| compound | symmetry | system | method | remark | result |
|---|---|---|---|---|---|
| CrTaO4 | I41md | - | DFT-r2SCAN | the magnetic order is undecided | largest atomic moment 2.42 μB; magnetisation 0.54 T; lead of parallel spins over the best other order -3 meV per magnetic atom |
| ZrTe₂O₈ | C2/c, no. 15 | temperature: 300, carriers: electrons, doping: 19 | DFT-r2SCAN | - | ratio of the best axis's peak power factor with electrons at 300 K by AMSET to the worst axis's at that doping 1.4; peak figure of merit with electrons at 300 K for an assumed lattice 0.10; electrons' deformation potential 6.1 eV; electronic permittivity, as AMSET was given it 4.4; static permittivity, as AMSET was given it 12.8; polar phonon's effective energy 67 meV |